DFT results

Q: What does HSE06 give for CdNi$_2$Ta (P4/mmm, No. 123) (remark: without LO-TO splitting)?
A: The highest phonon wavenumber at q = 0 (without LO–TO splitting) is 230 cm⁻¹.